Computed values

the reaction NH2N* → NHN* + H* on Ir(111)
functional: harmonic transition-state theory on rev-vdW-DF2
remark: this method missed its lab check on barriers
base-10 logarithm of the forward reaction rate constant in s⁻¹ at 200 °C: 4.2
base-10 logarithm of the forward reaction rate constant in s⁻¹ at 300 °C: 5.8
base-10 logarithm of the forward reaction rate constant in s⁻¹ at 400 °C: 6.9
log₁₀(k_−1/s⁻¹), reverse step, per site with θ = 1 for each reacting adsorbate, T = 300 °C: 4.7